DFT results

compound, system, theory, remark, areal density of contacts from the film's Al to the electrode's Nb [per nm²], shortest length of contacts from the film's Al to the electrode's Nb [Å], mean length of contacts from the film's Al to the electrode's Nb [Å]
wurtzite AlN(0001) thin-film capacitor with its top and bottom Nb(110) electrodes shorted together, "8 cation planes thick, bcc Nb strained to fit the film, abrupt single-domain model, at the interface that the polarization points toward", r²SCAN+rVV10, not checked against measurements, 34.5, 2.90, 3.06
"shorted parallel-plate capacitor made of (0001)-oriented WZ Al0.67Sc0.33N and (111)-oriented, niobium-terminated NbN electrodes", "8 cation planes thick, ordered alloy with zigzag chains of the rarer cation, rock-salt NbN strained to fit the film, abrupt single-domain model, at the interface that the polarization points away from", r²SCAN+rVV10, not checked against measurements; the electrode is strained by up to 5.0%, 21.7, 3.22, 3.24